Task: estimate the ωB97X-D3(BJ) result for gaseous P2H4⁺ (doublet, cation of: diphosphane).
Answer: Hirshfeld charge on each PH₂ group 0.50 e and integrated spin density per PH₂ group (Hirshfeld partitioning) 0.50